Calculated properties

## C16H13AuCl4N2 (Pc)
r2SCAN+rVV10 results
electrons per atom (filled shells, N 2p): 3.6
band centre from the valence band top (filled shells, N 2p): -5.11 eV
electrons per atom (filled shells, H 1s): 0.7
band centre from the valence band top (filled shells, H 1s): -5.75 eV
electrons per atom (filled shells, Au 5d): 9.0
band centre from the valence band top (filled shells, Au 5d): -3.71 eV

## Ba2 Ga2 Sr1 (Immm)
DFT-r2SCAN results
electrons per atom (filled shells, Ba 5p): 6.0
band centre from the Fermi level (filled shells, Ba 5p): -14.12 eV
electrons per atom (filled shells, Ga 4s): 1.5
band centre from the Fermi level (filled shells, Ga 4s): -5.66 eV
electrons per atom (filled shells, Ga 4p): 3.1
band centre from the Fermi level (filled shells, Ga 4p): -1.22 eV

## Ag1 Hf2 In1 (P4/mmm)
DFT-r2SCAN results
electrons per atom (filled shells, Hf 5d): 3.1
band centre from the Fermi level (filled shells, Hf 5d): -1.86 eV
electrons per atom (filled shells, Ag 4d): 9.7
band centre from the Fermi level (filled shells, Ag 4d): -5.44 eV
electrons per atom (filled shells, In 5s): 1.0
band centre from the Fermi level (filled shells, In 5s): -6.41 eV

## Ag3 Cl6 Rh1 (P21/c)
DFT-r2SCAN results
electrons per atom (filled shells, Ag 4d): 9.9
band centre from the valence band top (filled shells, Ag 4d): -2.11 eV
electrons per atom (filled shells, Rh 4d): 7.6
band centre from the valence band top (filled shells, Rh 4d): -2.41 eV
electrons per atom (filled shells, Cl 3p): 5.4
band centre from the valence band top (filled shells, Cl 3p): -3.27 eV

## Fe2 La1 O6 Sr1 (R32)
r2SCAN+U results
electrons per atom (filled shells, O 2p): 5.1
band centre from the Fermi level (filled shells, O 2p): -3.15 eV

## Br5 K3 Zn1 (I4/mcm)
r2SCAN+rVV10 results
electrons per atom (filled shells, K 3p): 6.0
band centre from the valence band top (filled shells, K 3p): -12.36 eV
electrons per atom (filled shells, Zn 3d): 10
band centre from the valence band top (filled shells, Zn 3d): -5.89 eV
electrons per atom (filled shells, Br 4p): 5.7
band centre from the valence band top (filled shells, Br 4p): -1.49 eV

## La1 Ni1 Pd1 Zn1 (R3m)
DFT-r2SCAN results
electrons per atom (filled shells, Pd 4d): 9.4
band centre from the Fermi level (filled shells, Pd 4d): -3.46 eV
electrons per atom (filled shells, Zn 3d): 10
band centre from the Fermi level (filled shells, Zn 3d): -7.30 eV

## Fe3 Ga1 N1 (R-3m)
DFT-r2SCAN results
electrons per atom (filled shells, N 2p): 4.3
band centre from the Fermi level (filled shells, N 2p): -7.22 eV

## MgCoRhAl (F-43m)
DFT-r2SCAN results
electrons per atom (filled shells, Co 3d): 8.0
band centre from the Fermi level (filled shells, Co 3d): -1.71 eV
electrons per atom (filled shells, Rh 4d): 8.7
band centre from the Fermi level (filled shells, Rh 4d): -2.65 eV
electrons per atom (filled shells, Al 3p): 2.6
band centre from the Fermi level (filled shells, Al 3p): -3.35 eV

## K2 Li1 Nb1 S4 (P-1)
r2SCAN+rVV10 results
electrons per atom (filled shells, K 3p): 6.0
band centre from the valence band top (filled shells, K 3p): -12.82 eV
electrons per atom (filled shells, Nb 4d): 3.9
electrons per atom (filled shells, S 3p): 4.8
band centre from the valence band top (filled shells, S 3p): -1.62 eV

## Al2 Au1 Cu3 Zr2 (P3m1)
DFT-r2SCAN results
electrons per atom (filled shells, Al 3p): 2.7
band centre from the Fermi level (filled shells, Al 3p): -3.13 eV

## Ti2TaZn (P4/mmm)
DFT-r2SCAN results
electrons per atom (filled shells, Ti 3d): 3.0
band centre from the Fermi level (filled shells, Ti 3d): -1.39 eV
electrons per atom (filled shells, Ta 5d): 4.4
band centre from the Fermi level (filled shells, Ta 5d): -1.70 eV
electrons per atom (filled shells, Zn 3d): 9.9
band centre from the Fermi level (filled shells, Zn 3d): -7.10 eV